DFT results

Task: estimate the r²SCAN+U result for monoclinic YMnO₃ [P2₁/m, monoclinic].
Answer: average QTAIM atomic volume of Y 12.2 Å3, average QTAIM atomic volume of Mn 9.9 Å3 and average QTAIM atomic volume of O 13.8 Å3

Q: What does DFT (r2SCAN) give for rhombohedral Sr₂Au₆GaSi [R-3m, rhombohedral]?
A: The average QTAIM atomic volume of Sr is 20.6 Å3, the average QTAIM atomic volume of Au is 27.1 Å3, the average QTAIM atomic volume of Ga is 13.9 Å3 and the average QTAIM atomic volume of Si is 10.3 Å3.

Task: estimate the r²SCAN+rVV10 result for monoclinic C₁₀H₈Br₂N₂Zn [C2/c, monoclinic].
Answer: average QTAIM atomic volume of N 13.7 Å3, average QTAIM atomic volume of H 6.5 Å3, average QTAIM atomic volume of Zn 13.3 Å3, average QTAIM atomic volume of C 10.7 Å3 and average QTAIM atomic volume of Br 41.1 Å3

Task: estimate the r²SCAN+rVV10 result for monoclinic CaAc₄Se₇ [Cm, monoclinic].
Answer: average QTAIM atomic volume of Ca 14.2 Å3, average QTAIM atomic volume of Ac 25.8 Å3 and average QTAIM atomic volume of Se 37.7 Å3

Task: estimate the r²SCAN+U result for triclinic Ba₄YFe₃O₁₂ [P-1, triclinic].
Answer: average QTAIM atomic volume of Ba 22.9 Å3, average QTAIM atomic volume of Y 11.7 Å3, average QTAIM atomic volume of Fe 6.7 Å3 and average QTAIM atomic volume of O 13.4 Å3

Task: estimate the DFT (r2SCAN) result for Mg6PdAg3 [P21/m].
Answer: average QTAIM atomic volume of Mg 6.9 Å3, average QTAIM atomic volume of Pd 39.3 Å3 and average QTAIM atomic volume of Ag 33.6 Å3

Task: estimate the DFT (r2SCAN) result for orthorhombic SrVOF₅ [Pbcm, orthorhombic].
Answer: average QTAIM atomic volume of Sr 17.0 Å3, average QTAIM atomic volume of V 6.1 Å3, average QTAIM atomic volume of O 16.1 Å3 and average QTAIM atomic volume of F 13.7 Å3

Task: estimate the DFT (r2SCAN) result for monoclinic Y₂CoNi [P2₁/m, monoclinic].
Answer: average QTAIM atomic volume of Y 17.3 Å3, average QTAIM atomic volume of Co 23.7 Å3 and average QTAIM atomic volume of Ni 23.4 Å3

Q: What does r²SCAN+rVV10 give for hexagonal AgBiSeS [P6₃mc, hexagonal]?
A: The average QTAIM atomic volume of Ag is 23.4 Å3, the average QTAIM atomic volume of Bi is 22.8 Å3, the average QTAIM atomic volume of Se is 27.6 Å3 and the average QTAIM atomic volume of S is 29.3 Å3.

Task: estimate the DFT (r2SCAN) result for tetragonal Zr₂MnZn [P4/mmm, tetragonal].
Answer: average QTAIM atomic volume of Zr 17.0 Å3, average QTAIM atomic volume of Mn 19.9 Å3 and average QTAIM atomic volume of Zn 20.6 Å3

Task: estimate the DFT (r2SCAN) result for cubic Nb₆BiSb [Pm-3, cubic].
Answer: average QTAIM atomic volume of Nb 17.2 Å3, average QTAIM atomic volume of Bi 23.9 Å3 and average QTAIM atomic volume of Sb 23.4 Å3

Task: estimate the r²SCAN+rVV10 result for Cs2CoS2 [Ibam].
Answer: average QTAIM atomic volume of Cs 37.5 Å3, average QTAIM atomic volume of Co 12.5 Å3 and average QTAIM atomic volume of S 32.9 Å3

Q: What does r²SCAN+rVV10 give for triclinic C₁₃H₁₀N₄O₄ [P-1, triclinic]?
A: The average QTAIM atomic volume of C is 9.9 Å3, the average QTAIM atomic volume of H is 5.3 Å3, the average QTAIM atomic volume of O is 16.7 Å3 and the average QTAIM atomic volume of N is 10.6 Å3.

Q: What does DFT (r2SCAN) give for orthorhombic Ca₂InSi₂ [Cmmm, orthorhombic]?
A: The average QTAIM atomic volume of Ca is 14.8 Å3, the average QTAIM atomic volume of In is 38.1 Å3 and the average QTAIM atomic volume of Si is 26.2 Å3.

Q: What does DFT (r2SCAN) give for tetragonal SrPt₂AlSi [P4/nmm, tetragonal]?
A: The average QTAIM atomic volume of Sr is 17.0 Å3, the average QTAIM atomic volume of Pt is 28.2 Å3, the average QTAIM atomic volume of Al is 8.1 Å3 and the average QTAIM atomic volume of Si is 13.3 Å3.

Task: estimate the DFT (r2SCAN) result for monoclinic PdSnAs [P2₁/c, monoclinic].
Answer: average QTAIM atomic volume of Pd 18.6 Å3, average QTAIM atomic volume of Sn 21.4 Å3 and average QTAIM atomic volume of As 21.4 Å3

Q: What does DFT (r2SCAN) give for rhombohedral LaMgCu₁₇ [R3m, rhombohedral]?
A: The average QTAIM atomic volume of La is 19.9 Å3, the average QTAIM atomic volume of Mg is 6.7 Å3 and the average QTAIM atomic volume of Cu is 13.4 Å3.

Task: estimate the DFT (r2SCAN) result for orthorhombic La₅YAg₆ [Cmmm, orthorhombic].
Answer: average QTAIM atomic volume of La 24.8 Å3, average QTAIM atomic volume of Y 18.0 Å3 and average QTAIM atomic volume of Ag 30.5 Å3

Task: estimate the DFT (r2SCAN) result for monoclinic ordered Cs₂Ga₂.₅Al₀.₅ [C2, monoclinic].
Answer: average QTAIM atomic volume of Cs 46.8 Å3, average QTAIM atomic volume of Ga 40.5 Å3 and average QTAIM atomic volume of Al 17.2 Å3

Q: What does DFT (r2SCAN) give for tetragonal V₃Cr₂Ru [P4/mmm, tetragonal]?
A: The average QTAIM atomic volume of V is 10.7 Å3, the average QTAIM atomic volume of Cr is 13.6 Å3 and the average QTAIM atomic volume of Ru is 17.9 Å3.

Task: estimate the DFT (r2SCAN) result for tetragonal La₁₀Ge₄N₃ [I4/mmm, tetragonal].
Answer: average QTAIM atomic volume of La 24.3 Å3, average QTAIM atomic volume of Ge 40.2 Å3 and average QTAIM atomic volume of N 14.1 Å3

Task: estimate the r²SCAN+rVV10 result for rhombohedral Cs₂KAg₃As₂ [R-3m, rhombohedral].
Answer: average QTAIM atomic volume of Cs 36.3 Å3, average QTAIM atomic volume of K 25.9 Å3, average QTAIM atomic volume of Ag 26.5 Å3 and average QTAIM atomic volume of As 36.0 Å3

Task: estimate the DFT (r2SCAN) result for ZrTcSb [I4/mmm].
Answer: average QTAIM atomic volume of Zr 15.4 Å3, average QTAIM atomic volume of Tc 18.0 Å3 and average QTAIM atomic volume of Sb 28.1 Å3

Task: estimate the DFT (r2SCAN) result for hexagonal CaHg₃ [P6₃/mmc, hexagonal].
Answer: average QTAIM atomic volume of Ca 14.3 Å3 and average QTAIM atomic volume of Hg 28.0 Å3